Computed values

HSE predicts that CoPtNi3Al3 [Amm2, #38] ((010) biaxial strain, ε_∥ = +1.5%, ε_⊥ = 0) has a N(E) within ~0.2 eV of E_F of 0.391 states/eV per atom, a strain-induced change in total energy of 7.364 meV/atom and an average in-plane stress (tensile positive) of 6.196 GPa.
GGA-PBEsol gives PtNi3Ge2Si2 [Pm, #6] a N(E) within ~0.2 eV of E_F of 0.297 states/eV per atom.
GGA-PBEsol predicts that CeGa [Cmcm, #63] (remark: doubtful) has a N(E) within ~0.2 eV of E_F of 3.897 states/eV per atom.
DFT-LDA gives simple cubic BaBiO3 (pressurized to 16 GPa) a N(E) within ~0.2 eV of E_F of 0.142 states/eV per atom.
vdW-DF2 predicts that kotulskite (PdTe) (shear strain of +1.12% between the [1-100] and [0001] directions) has a N(E) within ~0.2 eV of E_F of 0.518 states/eV per atom and a Fermi-surface average of v_F of 5.676 10⁵ m/s.
GGA-PBEsol predicts that Co4PtNi4 [I4/mmm, #139] (uniaxial strain ε = -1.2% along [100]) has a N(E) within ~0.2 eV of E_F of 0.947 states/eV per atom, a spin polarisation in the vicinity of the Fermi level of -61.88 %, a largest single-site spin moment (m_max) of 1.676 μB, a strain-induced change in total energy of 1.662 meV/atom and a σ_uniaxial (tensile > 0) of -3.977 GPa.
r²SCAN predicts that CoPtNi2Si5 [Imm2, #44] (biaxial ε_∥ = +4.5%, (001) plane) has a N(E) within ~0.2 eV of E_F of 0.394 states/eV per atom and an average in-plane stress (tensile positive) of 7.491 GPa.
GGA-PBEsol predicts that Ta2Se3 [P2_1/m, #11] (biaxial ε_∥ = -3%, (001) plane) has a N(E) within ~0.2 eV of E_F of 0.357 states/eV per atom, a strain-induced change in total energy of 17.62 meV/atom and an average in-plane stress (tensile positive) of -5.013 GPa.
GGA-PBEsol gives ordered HfSi0.5Ge0.5 [Fm-3m, #225] (pressurized to 12 GPa) a N(E) within ~0.2 eV of E_F of 1.108 states/eV per atom and a Fermi-surface average of v_F of 3.829 10⁵ m/s.
DFT-LDA predicts that TaSi2 [Cmcm, #63] has a N(E) within ~0.2 eV of E_F of 0.409 states/eV per atom.
GGA-PBEsol predicts that LaAgGa [P6_3/mmc, #194] has a N(E) within ~0.2 eV of E_F of 0.874 states/eV per atom, an arithmetic mean of the Voigt and Reuss shear moduli of 27.45 GPa, a Young's modulus (Voigt–Reuss–Hill average) of 71.54 GPa, an elastic modulus C11 of 145.5 GPa, an elastic modulus C12 of 54.68 GPa and an elastic modulus C13 of 51.69 GPa.
HSE gives rocksalt VN [Fm-3m, #225] a N(E) within ~0.2 eV of E_F of 0.608 states/eV per atom and a Fermi-surface average of v_F of 6.215 10⁵ m/s.
WC gives Ti2WC2 [P4/mbm] a N(E) within ~0.2 eV of E_F of 0.263 states/eV per atom.
SCAN gives Ge2Si [I4/mmm, #139] (MoSi2-type before relaxation) a N(E) within ~0.2 eV of E_F of 0.388 states/eV per atom, a Fermi-surface average of v_F of 12.36 10⁵ m/s and an energy relative to the I4/mmm phase of 57.03 meV/atom.
GGA-PBEsol gives YbCoIn2 [Cmcm, #63] (remark: doubtful) a N(E) within ~0.2 eV of E_F of 2.022 states/eV per atom.
r²SCAN predicts that Pd7PbP2 [I4/mmm, #139] (biaxial ε_∥ = -1.2%, (001) plane) (remark: doubtful) has a N(E) within ~0.2 eV of E_F of 0.406 states/eV per atom.
GGA-PBEsol predicts that NaAuTe2 [C2/m] has a N(E) within ~0.2 eV of E_F of 0.184 states/eV per atom and a Fermi-surface average of v_F of 8.374 10⁵ m/s.
r2SCAN-L gives CaCu2Sn2 [I4/mmm, #139] a N(E) within ~0.2 eV of E_F of 0.347 states/eV per atom and an energy relative to the C2/m phase of 39.75 meV/atom.
MS-B86bl predicts that Y3CoZn2Al3 [P-62m, #189] has a N(E) within ~0.2 eV of E_F of 0.922 states/eV per atom.
r2SCAN+rVV10 predicts that BaAlTe2F [P4/mmm, #123] (same cell size and shape as BaScTe2F) has a N(E) within ~0.2 eV of E_F of 0.262 states/eV per atom.
SCAN gives NiInSn [P4mm, #99] (pressurized to 4 GPa) (remark: doubtful) a N(E) within ~0.2 eV of E_F of 0.332 states/eV per atom.
r²SCAN gives AlAgF6 [R-3, #148] (remark: doubtful: a missing or small moment may come from starting with too little spin, or none) a N(E) within ~0.2 eV of E_F of 1.315 states/eV per atom.
r²SCAN predicts that Hf2ZrVMn2Si4 [Cm, #8] (uniaxial strain ε = +0.8% along [010]) (remark: doubtful: the average over energy may be far from the value at the Fermi level itself, and can even change the other way) has a N(E) within ~0.2 eV of E_F of 0.627 states/eV per atom.
HSE gives In4NPAs2 [P3m1] a N(E) within ~0.2 eV of E_F of 0.049 states/eV per atom.
r²SCAN predicts that BaAg2AlSe4 [I222] has a N(E) within ~0.2 eV of E_F of 0.354 states/eV per atom.
GGA-PBEsol gives SrYMg4Co2 [Amm2, #38] (same cell size and shape as SrYMg4Pt2) a N(E) within ~0.2 eV of E_F of 0.860 states/eV per atom, a spin polarisation in the vicinity of the Fermi level of -8.36 % and a largest single-site spin moment (m_max) of 0.610 μB.
HSE gives PtZn7 [Fm-3m, #225] a N(E) within ~0.2 eV of E_F of 0.183 states/eV per atom.
HSE06+D3(BJ) predicts that BrI [P6_3/mmc, #194] has a N(E) within ~0.2 eV of E_F of 0.637 states/eV per atom and a Fermi-surface average of v_F of 1.577 10⁵ m/s.
GGA-PBEsol predicts that W2Ru [I4/mmm, #139] has a N(E) within ~0.2 eV of E_F of 1.104 states/eV per atom and a Fermi-surface average of v_F of 4.307 10⁵ m/s.
HSE gives Sc3HfN4 [Cmmm, #65] (uniaxial strain ε = -3% along [001]) a N(E) within ~0.2 eV of E_F of 0.111 states/eV per atom.
r²SCAN gives La2Ni2Au3 [C2/m] a N(E) within ~0.2 eV of E_F of 0.474 states/eV per atom.
GGA-PBEsol predicts that Ni3In2Bi [P6/mmm, #191] (biaxial ε_∥ = +0.75%, (0001) plane) has a N(E) within ~0.2 eV of E_F of 0.703 states/eV per atom, a strain-induced change in total energy of 1.231 meV/atom and an average in-plane stress (tensile positive) of 1.692 GPa.